We ran LDA on a parallel bilayer van der Waals heterostructure of PtSe2 on SnS2 undergoing interlayer sliding from AbC AbC to AbC BcA (site order bottom to top, uppercase = anion, coherently strained layers) (remark: not checked against measurements; the LDA lacks long-range dispersion) and found that its interlayer binding energy (in AbC AbC stacking) is 13.80 meV/Å².

We ran ωB97M-V without VV10//ωB97X-D3(BJ) on gaseous GaBr3(OMe2) (name: tribromo(dimethyl ether)gallium) and found that its dipole moment is 5.57 D.

We ran PBEsol on r²SCAN geometries on a primary Ge recoil in Ge (Fd-3m, No. 227) (E_PKA = 9.95 eV, single run, coordination 4 Ge, 144-atom box, 0 K, recoil angle ≈3° to [-1-1-1] and 69° to a PKA-to-neighbor bond vector, impact parameter b = 2.1 Å for Ge 4.2 Å ahead) (remark: not checked against measurements) and found that its max. PE over trajectory frames (perfect lattice taken as zero) is 6.91 eV.

We ran rev-vdW-DF2//r²SCAN+rVV10 on the etch step (*O)SiF3 + HF(g) + H2O(g) → *OH + H2O(g) + SiF4(g) (HF breaking the last Si-O back bond, with H2O as the proton's relay; once the site has reacted with 2 HF) on low-cristobalite SiO2(101) surface with 4.9 F per 100 Å² (in-plane cell area of 1.63 nm²) (remark: r2SCAN+rVV10 missed its lab check on barriers; a higher saddle may lie on the way; the saddle covers only a later part of the step; the saddle covers only part of the step) and found that its reverse barrier from the adsorbed products is 0.71 eV.

When arsenic replacing oxygen (AsO) in β-Ga2O3 (at the O site with 4 Ga neighbors (average distance 2.01 Å), spin moment 1 μB in the +4 charge state and 0 μB in the +3 charge state) is calculated with r²SCAN (remark: it has rearranged away from the named sites; one charge is never the lowest (negative U); an unsure charge correction; the host also self-traps holes; such energies were too low in their lab check), the vertical photoionization energy for hole emission from charge state +4 is 2.39 eV.

We ran DLPNO-CCSD(T)/CBS//B3LYP-D4 plus ωB97M-V/SMD solvation on the hydrolysis of Si(NH2)3-OSiH3 (a SiON cluster model) at the Si-O bond by liquid water (3 further explicit waters, in pure water, a second alternative to the lowest path found, associative path) (remark: this method missed its lab check) and found that its activation free energy at 25 °C (largest rise from the reactants or any earlier minimum) is 89.2 kJ/mol.

When HBr adsorbed on Si/Ti-terminated C54-TiSi2(131) (axes a < b < c) is calculated with optB88-vdW//rev-vdW-DF2 (remark: the same calculation in rev-vdW-DF2 missed its lab check; some starts fell apart, so it may be short-lived), the chemisorption or physisorption energy (negative if bound) is -0.24 eV.

We ran LDA on wurtzite AlN with In on 33.3% of the cation sites ((0001) film at -3% biaxial strain, one quasi-random Al32In16N48 cell) (remark: not checked against measurements) and found that its ε⊥^S (static, E ⊥ c) is 8.95 and its ε∥(0) for E ∥ c at fixed strain is 10.20.

When adsorbed HF on Ru(0001) is calculated with rev-vdW-DF2 (remark: this method missed its lab check on binding energies), the harmonic Gibbs free energy of adsorption at 10 Pa and 200 °C is 0.72 eV, the harmonic Gibbs free energy of adsorption at 10 Pa and 300 °C is 0.90 eV and the harmonic Gibbs free energy of adsorption at 10 Pa and 400 °C is 1.09 eV.

We ran r²SCAN on a Zn atom (with a share of the trapped electrons; neighbours O at 2.08, 2.09 and 2.12 Å; nearest metal Ga at 2.38 Å; 4.52 Å from the defect) at interstitial H (charge -1; as a hydroxyl; nearest metals Zn at 2.5 Å, Ga at 2.7 Å, Ga at 2.8 Å, Zn at 2.8 Å and In at 2.9 Å) in a-InGaZnO4 obtained at a quenching rate of 3 K ps⁻¹ (remark: not checked against measurements; a learned potential made the glass; metals trap two of the electrons, and in HSE06 such forms are almost never as stable as charge +1; without the cell's charged background, about 0.2 eV higher per unit of positive charge; with the core hole its sign may differ) and found that its Zn 1s BE shift (initial state only) vs. mean Zn BE of the defect-free film is 0.75 eV and its ΔEB(Zn 1s, initial state) with respect to the same site in the defect-free cell is 0.69 eV.

We ran LAK on r²SCAN geometries on an In atom (bonded to 6 O; 3.52 Å from the defect) at an O vacancy holding one H (charge +1; as H on metal; the missing O was bonded to 2 In and 2 Zn; nearest metals In at 1.9 Å, Zn at 2.5 Å, In at 2.6 Å, Zn at 3.0 Å and Zn at 3.4 Å) in amorphous mixed oxide of indium, gallium and zinc in the atomic proportions 1:1:2 (remark: such values missed their lab check, which had only other elements; a learned potential made the glass; the sign means little, as η is near 1) and found that its nuclear quadrupole interaction constant C_Q(¹¹⁵In) is -182 MHz.

When adsorbed CHCHCCH on Rh(111) is calculated with rev-vdW-DF2, the Bader charge on the adsorbate (net) is -0.47 e, the ΔΦ upon adsorption (1 adsorbate per 1.01 nm²) is -0.59 eV and the highest harmonic wavenumber of the adsorbate is 3013 cm^-1.

We ran r²SCAN + T-matrix and Boltzmann transport on a zinc interstitial defect (Zn_i) in beta-Si3N4 (P6_3/m, No. 176) (q = +2, defect density 1×10²⁰ cm⁻³, without phonon-carrier scattering) (remark: this method missed its lab check on dopants that give free carriers; the defect's scattering is probably a little low; this method makes the pure crystal's conductivity far too high; rough, as an atom is too loosely held to be harmonic) and found that its mean phonon-defect scattering rate τ⁻¹ at 2 THz from the force-constant perturbation VK alone is 0.27 ns⁻¹, its mean phonon-defect scattering rate τ⁻¹ at 3 THz from the force-constant perturbation VK alone is 3.1 ns⁻¹, its mean phonon-defect scattering rate τ⁻¹ at 4 THz from the force-constant perturbation VK alone is 4.2 ns⁻¹, its mean phonon-defect scattering rate τ⁻¹ at 6 THz from the force-constant perturbation VK alone is 32 ns⁻¹, its mean phonon-defect scattering rate τ⁻¹ at 8 THz from the force-constant perturbation VK alone is 63 ns⁻¹ and its mean phonon-defect scattering rate τ⁻¹ at 12 THz from the force-constant perturbation VK alone is 66 ns⁻¹.

We ran LDA on w-GaN:Lu with Lu at 50% of cation sites (unstressed, one Ga24Lu24N48 SQS, uniform polarity inversion across the flat-layer hexagonal state) (remark: not checked against measurements) and found that its polarization switching barrier is 115.4 meV per formula unit, its energy difference between the reversed and initial states at fixed dopant positions is 3.6 meV per formula unit and its Ps = ΔP/2 along the c axis is 97.1 μC/cm2.

We ran PW6B95-D3(BJ)//ωB97X-D3(BJ) on the gas-phase reaction SiH2I2 + N2H4 → SiH2INHNH2 + HI (remark: the same calculation in ωB97M-V missed its lab check on activation energies; the saddle lies below the separated products) and found that its enthalpy of the singlet transition state relative to the separated reactants at 298 K is 12.7 kJ/mol.

We ran r²SCAN on antipolar orthorhombic ZrO2 (space group Pbca) with substitutional lanthanum at 6.25% of cation sites, charge-compensating vacancies at 1.56% of O sites and uncompensated vacancies at another 1.56% of O sites (stress-free, Zr30La2O62 SQS supercell, one configuration) (remark: not checked against measurements) and found that its shortest edge length of the pseudo-cubic unit cell is 5.067 Å, its intermediate pseudocubic lattice parameter is 5.138 Å and its longest pseudocubic lattice parameter is 5.295 Å.

We ran rev-vdW-DF2 on the reaction Al(CH3CH(CH3)O)(N(CH3)2)* → Al(N(CH3)2)* + CH3CH(CH3)O* on Al-terminated γ-TiAl(110) (remark: this method missed its lab check) and found that its intrinsic activation energy of the surface step, from the adsorbed reactant is 0.85 eV.

When the reaction NH3* + O* → NH2* + OH* on the Ir(111) surface is calculated with r²SCAN+rVV10//rev-vdW-DF2 (remark: the same calculation in rev-vdW-DF2 missed its lab check), the E_act vs. separately adsorbed reactants is 1.13 eV.

We ran HSE06 on r²SCAN geometries on heavily doped β-Ga2O3 (C2/m) in which F occupies 1.67% of the O positions (N_F = 9.5×10²⁰ cm⁻³) (charge-neutral periodic doping, site bonded to 3 gallium atoms (1 tetrahedral), cell fixed to the undoped r2SCAN lattice, dopant site symmetry m, no spin-orbit interaction) (remark: not checked against measurements; another form is close in energy, and other methods may prefer it) and found that its band velocity at the Fermi surface normalized to the undoped band's (corrected for the dopant array's band folding) is 1.02, its retained spectral weight (unfolded band, Fermi surface) is 98 %, its F character of the band at the Fermi surface is 0.7 % and its projection of the pristine host band onto the atom the dopant replaces, at the Fermi surface is 0.9 %.

When an In atom (neighbours O at 2.14, 2.14, 2.19, 2.19, 2.20 and 2.31 Å; nearest metal Zn at 3.03 Å; 4.34 Å from the defect) at an O vacancy (charge +1; the missing O was bonded to 3 In; nearest metals In at 1.8 Å, In at 2.3 Å, In at 3.4 Å, In at 3.6 Å and In at 3.7 Å) in amorphous indium-zinc oxide (2:1 In:Zn) is calculated with HSE06 on r²SCAN geometries (remark: a learned potential made the glass; it may ionize in a larger cell; this form is never the stable one in HSE06), the spin-up minus spin-down s-electron count in the atomic PAW sphere is 0.004 electrons, the l = 1 projected spin population in the atom's PAW augmentation sphere is 0.002 electrons and the net spin of d character in the atom's projector augmented-wave sphere is 0.001 electrons.

We ran transition-state theory on r²SCAN+rVV10 on thiophene adsorbed on amorphous Al2O3 with 7.2 OH per 100 Å² of surface (supercell area of 1.11 nm²) (remark: not checked against measurements; includes a surface proton's move; one patch of a glass that a learned potential made; the slab has a lower form) and found that its activation energy for molecular desorption from the Arrhenius equation at 250 °C is 0.61 eV, its log10 of the frequency factor for molecular desorption in s⁻¹ at 250 °C is 16.0, its log10 of the first-order rate constant for molecular desorption in s⁻¹ at 150 °C is 8.7, its log10 of the first-order rate constant for molecular desorption in s⁻¹ at 250 °C is 10.1, its log10 of the first-order rate constant for molecular desorption in s⁻¹ at 350 °C is 11.0 and its log10 of the first-order rate constant for molecular desorption in s⁻¹ at 450 °C is 11.7.

When the reaction [C4H9S]* + Mo(C6H6)2 → [C4H9S]Mo(C6H6)* + C6H6 at a full inhibitor layer of butanethiol (bound by BuSH → C4H9S* + ½ H2; 5.6 per nm²) on TiN (100), bare (supercell area of 1.78 nm²) is calculated with optB88-vdW//r²SCAN+rVV10 (remark: not checked against measurements; from a constrained structure, not a true saddle; its electronic state is in doubt; the reference layer relaxed to a lower form), the ETS − EIS, with the adsorbed state as initial state (IS) is 5.78 eV.

We ran LAK on r²SCAN geometries on an In atom (bonded to 5 O; to 6 O without the defect; 3.64 Å from the defect) at an O vacancy holding one H (charge -1; as H on metal; the missing O was bonded to 3 In; nearest metals In at 1.8 Å, In at 2.0 Å, In at 2.5 Å, Zn at 2.6 Å and In at 3.6 Å) in amorphous mixed oxide of indium, gallium and zinc in the atomic proportions 3:1:1 (remark: such values missed their lab check, which had only other elements; a learned potential made the glass; metals trap two of the electrons, and in HSE06 such forms are almost never as stable as charge +1) and found that its nuclear quadrupole interaction constant C_Q(¹¹⁵In) is -351 MHz.

We ran rev-vdW-DF2 on CH3CH(CH2)CH3 adsorbed on Al/Sc-terminated Al3Sc(111) and found that its Bader charge on the adsorbate (net) is -0.74 e, its ΔΦ upon adsorption (1 adsorbate per 1.16 nm²) is -0.44 eV and its highest harmonic wavenumber of the adsorbate is 3004 cm^-1.

We ran DD-r²SCAN on F on O's site next to Ti on Hf's site in HfO2 (Pca21) (in its lowest form at each charge) (remark: not checked against measurements) and found that its relaxation volume in charge state 0 is -1.3 Å³.

When the vacancy-copper pair (VO–CuZn) in ZnO (charge +2, spin 1/2, about Cs symmetry, nucleus: Zn with 4 O at 1.95 to 1.97 Å, 3.33 Å from the atom with the most spin, mean of 2 alike) is calculated with DD-PBE0 on HSE06 geometries (remark: the isotropic part lacks core polarization), the a_iso(⁶⁷Zn) is -1.45 MHz and the b(⁶⁷Zn) (hyperfine convention A∥ = a + 2b) is 0.26 MHz.

We ran r²SCAN+rVV10 on a surface O atom (bonded to 3 Mo, and to Ru of the adsorbate; 0.1 Å above the adsorbate-free surface's top heavy atom) beside reacted tricarbonyl(1,3-cyclohexadiene)ruthenium (split into C8H8O2Ru (on Mo and O) and CO (on Mo)) on p(2×1)-O/Mo(110) (0.5 ML, threefold hollow) (adsorbed at an areal density of 0.89/nm²) (remark: other products may be lower) and found that its smallest bond length d(O–Mo) is 2.05 Å, its longest O–Mo bond is 2.16 Å and its r(O_surf–Ru_ads) is 2.20 Å.

We ran rev-vdW-DF2 on r²SCAN+rVV10 geometries on one Ni atom on free-standing monolayer h-BN with a V_B + 3 O complex (single B vacancy, 3 rim atoms replaced by O) (remark: the same calculation in r2SCAN+rVV10 missed its lab check; an electronic state is unsure) and found that its ΔETS for atom permeation, referenced to the gas-phase atom is 0.17 eV and its transition-state energy for passing through the sheet, relative to an adatom on the pristine sheet is 1.29 eV.

When F in place of N at the 180° domain wall on (10-10) in wurtzite GaN (the zigzag inversion boundary IDB*, charge +2, one defect per 99 Å² of wall, wall moving held flat) is calculated with HSE06 on r²SCAN+rVV10 geometries (remark: not checked against measurements), the domain-wall motion barrier without the defect, for the same wall area is 3.425 eV.

We ran RPBE on r²SCAN geometries on Al on Nb's site in amorphous Ni60Nb40 (mean over sites) (remark: not checked against measurements; a learned potential made the glass; only 2 sites gave a value; sites were chosen for an easy hop of the host's atom) and found that its E_bind to an adjacent Nb vacancy (> 0 for attraction) is -0.05 eV and its barrier to jump into a neighbouring Nb vacancy is 0.46 eV.

We ran r²SCAN+rVV10 with HSE06 band edges on interstitial C in rhombohedral Sb2Te3 (R-3m) (in the growth that favours it most, with chemical potentials relative to the elements of 0 eV for C) (remark: an unsure finite-size correction; a lower state may be missing; not checked against measurements) and found that its E_f(q = +4, EF = E_VBM) is 4.27 eV, its E_f(q = -2, EF = E_VBM) is 3.79 eV and its defect formation energy with EF halfway between the VBM and CBM is 3.36 eV.

We ran LDA on a 5-layer stack of WS2 in AbA BcB CbC BcB CaC stacking (stacking notation starts at the bottom, capitals mark anions) (remark: not checked against measurements) and found that its atom-averaged electrostatic potential of layer 2 minus that of layer 1 (counting from the bottom) is -66.2 mV, its atom-averaged electrostatic potential of layer 3 minus that of layer 2 (counting from the bottom) is -1.0 mV, its atom-averaged electrostatic potential of layer 4 minus that of layer 3 (counting from the bottom) is 0.1 mV and its atom-averaged electrostatic potential of layer 5 minus that of layer 4 (counting from the bottom) is -89.5 mV.